First-principles data

Calculations on RuTiO$_4$ [Pmn2$_1$] (uniaxial [001] strain of -1.5%) with MACE-MPA-0 (machine-learned potential) yield an energy relative to the unstrained cell of 0.813 meV/atom and a uniaxial stress, positive in tension of -1.488 GPa.
Calculations on TiZrBa$_2$O$_6$ [Amm2] (strained +2.25% in shear between [010] and [100]) with LDA yield an energy relative to the unstrained cell of 2.173 meV/atom and a shear stress of 2.278 GPa.